Computed values

compound & symmetry & system & functional & remark & result \\
\hline
bare 4H-SiC(11-20) & - & C atom (in C2H5; bonded to 2 H and C, and to Si of the surface) of reacted ZnEt2 (split into C2H5Zn (on C and Si) and C2H5 (on Si)), surface concentration Γ = 0.93 nm⁻² & PBEsol ΔSCF on r2SCAN+rVV10 geometries & not checked against measurements; other products may be lower & ΔE$_B$(C 1s) vs. C bonded to 2 H, C and Zn in the free ZnEt2 molecule -0.53 eV \\
(1-102) face of alpha-phase Al$_2$O$_3$, hydroxylated to 4.1 terminally bound and 4.1 bridge-bonded OH per nm² & - & surface Al atom (bonded to 5 O, and to O of the adsorbate; 1.7 Å below the adsorbate-free surface's top heavy atom) beside intact adsorbed MeOH, surface concentration Γ = 0.82 nm⁻² & r2SCAN ΔSCF on r2SCAN+rVV10 geometries & its calibration, in a metal, may not carry over & Al 2p3/2 core ionization energy (relative to the vacuum level of the surface with no adsorbate, calibrated using one experimental peak) 79.21 eV \\
WS$_2$, 6 layers, stacking AbA BcB AbA BcB CaC BcB & - & site letters run upward through the stack, cations lowercase and anions uppercase & r2SCAN+rVV10 & not checked against measurements & calculated energy gap 1.22 eV \\
F-covered (13.8 atoms/nm²), Al/Rh-terminated RhAl(110) surface with one H adatom added & - & 1.01 nm² of surface per periodic cell & rev-vdW-DF2 & the surface itself rearranges; an adsorbed state may be short-lived; the layer has a lower arrangement that the search missed; may include a further rebuilding of the surface; the layer is metastable & net adsorbate charge (Bader partitioning of the electron density) -0.37 e; adsorption-induced work function shift Δφ -0.05 eV; highest harmonic vibrational frequency of the adsorbate 1438 cm-1 \\
β-Si$_3$N$_4$(0001) with respective NH$_2$ and NH surface densities of 6.0 and 6.0 nm⁻² & - & reaction N-SiH2(NHtBu)* + N → N-SiH(NHtBu)* + NH (hydrogen abstraction by a radical; following N-H* + SiH2(NHtBu)2 → N-SiH2(NHtBu)* + tBuNH2; the grafted Si is bonded to one NH of the surface), calculated in a cell of 1.50 square nanometers & HSE06-D3(BJ)//r2SCAN+rVV10 & - & slab LUMO energy relative to vacuum after the reaction step (any gaseous product removed) -1.65 eV \\
[Zr(C$_2$H$_3$O$_2$)$_2$(H$_2$O)$_4$]²⁺ dissolved in water & - & dodecahedral, singlet, ligand bound by 4 carboxyl O; ligand, in any protonation state: acetate & B3LYP-D4/C-PCM with no outer waters & - & length of the O–H bond to the most positive H atom 0.972 angstrom; vibrational zero-point energy 523.7 kJ/mol; Zr coordination number 8 \\
Pt(acac)2(g) + O(g) → Pt(CH$_3$C(O)CHC(CH$_2$)O)(acac)(g) + OH(g) & - & acac: acetylacetonate & ωB97M-V//ωB97X-D3(BJ) & - & Eckart transmission coefficient for the highest-energy transition state at 100 °C 4.7; Eckart transmission coefficient for the highest-energy transition state at 200 °C 2.7; Eckart transmission coefficient for the highest-energy transition state at 300 °C 2; Eckart transmission coefficient for the highest-energy transition state at 400 °C 1.7 \\
amorphous In-Zn oxide (In:Zn = 5:1) & - & O atom (bonded to 3 In and 1 Zn; 2.97 Å from the defect) at an O vacancy (charge +2; the missing O was bonded to 4 In; nearest metals In at 2.2 Å, In at 2.2 Å, In at 2.4 Å, In at 2.4 Å and In at 3.0 Å) & HSE06 on r2SCAN geometries & such values missed their lab check; a learned potential made the glass & ¹⁷O quadrupole coupling constant (C_Q) 4.22 MHz \\
GaN(10-10), with one OH on each top Ga and one H on each top N & - & etch step *NH + HF(g) → F (on 1 Ga) + *NH-H (HF splitting its H-F bond), 0.99 nm² cell & r2SCAN+rVV10 & charges from the smooth valence density & overall Bader (AIM) charge on the atoms of gas-phase origin at the TS geometry -0.18 e; total QTAIM charge of the gas-derived atoms with the reaction products adsorbed -0.27 e \\
clean GaAs(110) surface & - & reaction H2Se(g) → SeH* + H* (dissociative adsorption; SeH goes to the Ga atom and H to the As atom) at two bonded surface atoms (bare Ga and bare As), cell cross-section 1.35 nm² parallel to the surface & transition-state theory on RPBE//r2SCAN+rVV10 & r2SCAN+rVV10 missed its lab check on barriers & log10 r (r in s⁻¹ per free site), from the gas phase at 1 Torr and 400 °C -1.6; log10 r (r in s⁻¹ per free site), from the gas phase at 1 Torr and 550 °C -0.8; log10 r (r in s⁻¹ per free site), from the gas phase at 1 Torr and 700 °C -0.3; log10 of the surface reaction rate constant in s⁻¹, starting from the adsorbed state, at 400 °C 7.8 \\
Fe/Ru(0001) (single adatom, B step, triangular microfacet) & - & - & transition-state theory on r2SCAN+rVV10 with PBEsol's prefactor & this method missed its lab check on barriers; the program warned about an electronic state; the slab's magnetism may be an artefact & hop frequency per pathway on the terrace at 25 °C 2.3e+08 s⁻¹; hop frequency per pathway on the terrace at 100 °C 1.5e+09 s⁻¹; hop frequency per pathway on the terrace at 250 °C 1.4e+10 s⁻¹; hop frequency per pathway on the terrace at 400 °C 4.5e+10 s⁻¹ \\
perovskite cell of 8 CaTiO$_3$ units with co-substitution of 4 Ca by Sr and 4 Ti by Hf & - & single quasirandom supercell with P1 symmetry at zero stress, pseudocubic axes a, b, c from shortest to longest & PBEsol on r2SCAN+rVV10 geometries & not checked against measurements & mean Z*$_{aa}$(O) -2.87 e; mean Born charge of oxygen in the b direction -2.82 e; mean Born effective charge Z*$_{cc}$ of O -2.74 e \\
cubic AlPt & P2$_1$3 & freestanding 1.22 nm (100) film, 10-atomic-layer slab, both surfaces Al/Pt-terminated and cut 0.92 Å above the next Al/Pt layer, ordered O adlayer on the top surface at 4.2 atoms/nm² & PBEsol on rescaled r2SCAN geometries & this method missed its lab check on elements' work functions & work function Φ averaged over both faces 4.91 eV \\
aqueous-phase W–O bond scission in the WO$_3$ cluster model WO$_2$(OH)-OWO$_2$OH by HO$_2$⁻ without O–O cleavage in the anion & - & 3 added explicit waters, c(etchant) = 1 mol/L, via initial addition of the new group to the metal & ωB97M-V/SMD//B3LYP-D4 & this method missed its lab check; the metal has fewer neighbors than in many solids, so may react far more easily than its film; the metal may hold too few waters; ωB97M-V's barriers on metals are below measured ones; forms with a further bridge, which can be much lower, were left out & effective activation Gibbs energy at 25 °C (maximum rise above the lowest preceding minimum, reactants included) 47.1 kJ/mol; common logarithm of the transition-state theory (TST) rate per bond per second in 1 molar etchant at 25 °C 4.5 \\
hexagonal Ti (titanium) & P6$_3$/mmc & - & r2SCAN meta-GGA & not checked against measurements & ballistic conductance per cross-sectional area of the bulk crystal for [10-10] transport at 300 K 0.595 ×10¹⁵ S/m² \\
the aqueous half-reaction [TiF3(OH)2]⁻ + e⁻ ⇌ [TiF3(OH)2]²⁻ & - & - & LC-ωPBE-D3(BJ)/SMD//B3LYP-D4 with no outer waters and a literature proton hydration energy & the same calculation in ωB97M-V/SMD missed its lab check; the method's mean absolute error on like measurements is 0.44 V & standard reduction potential E° versus the standard hydrogen electrode -1.30 V \\
cubic AlSb (aluminum antimonide) & F-43m & pure shear stress on the (111) plane in the [-1-12] direction & r2SCAN meta-GGA & - & true shear stress at a shear strain of 1.4% 0.38 GPa; true shear stress at a shear strain of 3.5% 0.99 GPa; true shear stress at a shear strain of 7% 2.06 GPa; true shear stress at a shear strain of 10.5% 3.21 GPa; true shear stress at a shear strain of 14% 4.39 GPa; true shear stress at a shear strain of 17.5% 5.58 GPa \\
Gd-substituted polar orthorhombic HfO$_2$ with Gd on 6.25% of cation sites and 1.56% of the O sites vacant to compensate it & - & uniform switching through the tetragonal structure, (001) film, ε$_{biax}$ = -1%, one quasirandom Hf$_{30}$Gd$_2$O$_{63}$ cell & r2SCAN meta-GGA & not checked against measurements; the tetragonal structure is distorted & energy barrier for polarization reversal 75.0 meV per formula unit; energy offset of the reversed-polarization state from the starting state, without dopant migration 24.8 meV per formula unit; P$_s$ = ΔP/2 along the c axis 50.2 μC/cm2 \\
gaseous SiCpCl & - & name: chloro(cyclopentadienyl)silicon & G0W0@ωB97X-D3(BJ)//ωB97X-D3(BJ) & - & electron binding energy of occupied level 1, numbered downward from the highest with degenerate levels taken together 9.1 eV; electron binding energy of occupied level 2, numbered downward from the highest with degenerate levels taken together 9.5 eV; electron binding energy of occupied level 3, numbered downward from the highest with degenerate levels taken together 11.7 eV; electron binding energy of occupied level 4, numbered downward from the highest with degenerate levels taken together 13.5 eV; electron binding energy of occupied level 5, numbered downward from the highest with degenerate levels taken together 13.7 eV; electron binding energy of occupied level 6, numbered downward from the highest with degenerate levels taken together 14.2 eV \\
monoclinic Al$_3$YN$_4$ & Cm & Sb on the Y site, chemically ordered alloy, growth conditions giving the lowest formation energy, Δμ(Sb) = 0 eV, Δμ(Y) = -2.89 eV with respect to elemental Sb and Y & r2SCAN with HSE06 band edges & the host itself is unstable; the chemical potentials are unsure; not checked against measurements & ΔE$_f$(q = -1) with the Fermi energy at the VBM 6.20 eV; ΔE$_f$(q = -2) with the Fermi energy at the VBM 10.09 eV \\
amorphous In-Ga-Zn oxide (In:Ga:Zn = 1:3:6) & - & Zn atom (bonded to 4 O; 2.74 Å from the defect) at an O vacancy holding two H (charge +2; as one H on metal and a hydroxyl; the missing O was bonded to 2 Ga and 1 Zn; nearest metals Ga at 1.8 Å, Ga at 1.9 Å, Zn at 2.6 Å, Zn at 3.2 Å and Ga at 3.4 Å) & r2SCAN meta-GGA & such values missed their lab check; a learned potential made the glass & ⁶⁷Zn NMR quadrupolar coupling parameter C_Q 18.7 MHz; EFG asymmetry parameter η 0.46 \\
TiRuP & P-62m & - & LAK & not checked against measurements; the lattice has imaginary phonons at 295 K in one or more functionals & ρλ along the a axis at constant λ 26.9 ×10⁻¹⁶ Ω m²; resistivity–mean free path product for transport along c, constant-λ approximation 8.26 ×10⁻¹⁶ Ω m²; product of bulk resistivity and electron mean free path, averaged over current directions, with constant mean free path 15.4 ×10⁻¹⁶ Ω m² \\
Ru at the (114)[1-10] Σ9 STGB of fcc Ir & - & dopant on Ir site, 0.8 dopant atoms/nm² & r2SCAN meta-GGA & a lower structure may exist; the solute's site lies off the boundary plane & shortest Ru–Ir interatomic distance 2.68 angstrom; Bader charge on the ruthenium solute 0.39 e; normal expansion relative to the clean grain boundary 0.00 angstrom \\
In on Si's site near the interface of amorphous SiO2 on amorphous InGaZnO4 & - & 0.9 Å into the amorphous SiO2 from interface 2, at a site bonded to 4 O & HSE06 hybrid DFT & one site in one model; includes a wider rearrangement of the stack; involves a charge at which the stack's own anions bond to each other; not converged with the cell's size; this method missed its lab check & E(+1/0) − E$_V$, with E$_V$ of amorphous InGaZnO$_4$ 0.07 eV; thermodynamic transition level (+1/0), energy below the conduction band minimum of amorphous InGaZnO$_4$ 2.55 eV; E(+1/0) − E$_V$, with E$_V$ of amorphous SiO$_2$ 1.17 eV; thermodynamic transition level (+1/0), energy below the conduction band minimum of amorphous SiO$_2$ 6.30 eV \\
Mo_Al near the a-Al$_2$O$_3$/monolayer MoS$_2$ interface & - & 2.9 Å into the amorphous Al2O3 from interface 1, at a site bonded to 4 O, Fermi level at the VBM of monolayer MoS2, against bcc Mo and fcc Al & r2SCAN+rVV10 & one site in one model; not checked against measurements & defect formation energy in charge state +3 1.84 eV; defect formation energy in charge state +2 1.75 eV \\
dissociation of adsorbed SiH$_3$CH$_3$ into adsorbed SiH$_2$CH$_3$ and adsorbed H on the Si-terminated (011) surface of PtSi (b < a < c setting) precovered with 5.1 F per nm² & - & 1.58 nm² of surface per periodic cell & harmonic transition-state theory on RPBE//rev-vdW-DF2 & it may split as it lands; the reactant is unbound in this method, so this means little & log10 of the forward rate constant in s⁻¹ at 200 °C 6.8; log10 of the forward rate constant in s⁻¹ at 300 °C 7.8; log10 of the forward rate constant in s⁻¹ at 400 °C 8.4 \\
SiH3 adsorbed on Ru/Si-terminated CsCl-type RuSi(110) precovered with 2.1 tmm per nm² & - & 0.97 nm² cell, tmm: trimethylenemethane & RPBE//rev-vdW-DF2 & the same calculation in rev-vdW-DF2 missed its lab check on clean surfaces & formation energy referenced to gas-phase SiH$_4$ and H$_2$ -0.87 eV; E$_{ads}$ − E$_{ads}$(clean surface), positive if weaker -0.05 eV \\
alpha-quartz silicon dioxide & - & pair made of B on the Si site and N on the O site, global-minimum configuration found for each charge state & r2SCAN meta-GGA & the supercell may bias an open shell's anisotropy; not checked against measurements & lowest diagonal component of the elastic dipole tensor in its principal axes, for charge state -1 and a Fermi level at the valence band edge (positive if it swells the crystal) -4.3 eV; intermediate principal double-force moment of the defect (elastic dipole, positive = expansive), charge -1, Fermi level at the top of the valence band -3.1 eV; P$_{max}$(q = -1, E$_F$ = E$_{VBM}$), largest eigenvalue of the elastic dipole tensor (positive = expansion) -0.3 eV \\
a-InGaZnO$_4$ surface, OH coverage 6.9 nm⁻² & - & reaction O-H* + Ta(NMe2)5 → O-Ta(NMe2)4* + HNMe2 (first ligand exchange), cell cross-section 1.16 nm² parallel to the surface & RPBE//r2SCAN+rVV10 & r2SCAN+rVV10 missed its lab check on barriers; a barrierless path may exist; crowded by its periodic images; one patch of a glass that a learned potential made; other bonds change too; the saddle may be that of another motion & reverse activation barrier measured from the adsorbed final state 1.49 eV \\
Si$_{40}$C$_{44}$H$_{60}$ model of a-SiC:H at 42 at% H & - & reaction Si-H + HBr → Si-Br + H2 of one molecule with one Si-H bond, at one 1.49 Å bond picked for a low product, with the attacked Si bonded to 1 H and 3 C, and the leaving H to 1 Si, at the transition state & r2SCAN+rVV10 & the glass is a bond-switching model & ν$_{imag}$ (rest of the glass frozen) 424 cm-1; Si···H separation of the attacked centre and the leaving atom 1.73 angstrom; distance between the attacked Si and the Br of the molecule 3.06 angstrom; internuclear distance r from the transferred H to the Br of the attacking molecule 1.84 angstrom; H(leaving)–H(transferred) distance 0.88 angstrom \\
V_O + H near the interface of o-Hf$_{0.5}$Zr$_{0.5}$O$_2$(100) on amorphous SiO$_2$ & - & 5.7 Å deep in a-SiO$_2$, measured from interface 1 & HSE06 hybrid DFT & one site in one model; this method missed its lab check & isotropic part of the 29Si hyperfine tensor at the atom with the largest spin, charge state 0 -1205.9 MHz \\
Ga$_2$O$_3$ in the amorphous phase & - & O atom (bonded to 3 Ga; 3.62 Å from the defect) at interstitial H (charge +1; as a hydroxyl; nearest metals Ga at 2.4 Å, Ga at 2.4 Å, Ga at 2.5 Å, Ga at 2.5 Å and Ga at 2.6 Å) & r2SCAN meta-GGA & such values missed their lab check; a learned potential made the glass & ¹⁷O quadrupole coupling constant (C_Q) 5.53 MHz; EFG asymmetry parameter η 0.56 \\